Simulation summary

Task: estimate the hybrid DFT (HSE06) result for tetragonal Pb2SnSTe2 (No. 139) (pressurized to 3 GPa).
Answer: calculated smallest direct gap 0.357 eV

Q: What does rVV10 give for tetragonal CS2 (carbon disulfide) (No. 136) (pressurized to 2 GPa) (remark: doubtful)?
A: The direction-averaged hole mass mh (harmonic mean) is 0.742 m_0.

Q: What does DFT (LDA) give for hexagonal Sc3Co2Ag3 (No. 189)?
A: The cell volume per atom is 15.9 Å^3/atom.

Task: estimate the SevenNet-0 (machine-learned potential) result for monoclinic HfZrO4 (HZO) (No. 7).
Answer: formation energy per atom -3.46 eV atom⁻¹

Q: What does PBEsol+D3(BJ) give for monoclinic CdSnAs2 (cadmium tin arsenide) (No. 8) (using the HgSnAs2 cell parameters)?
A: The density of states within about 0.2 eV of the Fermi energy is 0.195 states/eV per atom and the average Fermi velocity is 3.584 10⁵ m/s.

Q: What does DFT-PBEsol give for orthorhombic MgTa2S4 (No. 58)?
A: The direction-averaged hole mass mh (harmonic mean) is 0.567 m_0.

Task: estimate the MACE-MPA-0 (machine-learned potential) result for tetragonal La2Ni4ZnGa3 (No. 115).
Answer: formation energy per atom -0.52 eV atom⁻¹

Q: What does DFT (LDA) give for hexagonal Mg6MnAs2 (No. 189) (under uniaxial strain of -1.5% in the [0001] direction)?
A: The magnetic moment is 0.38 μ_B/atom.